Within DFT (LDA), Ba₂TiPbO₆ [P4/mmm] (remark: doubtful: it includes the strain energy of another functional's geometry) is found to have an energy of formation of -2.74 eV/atom. Within DFT-PBEsol, Sr₃ZrOsO₇ [I4mm] is found to have an energy of formation of -2.60 eV/atom.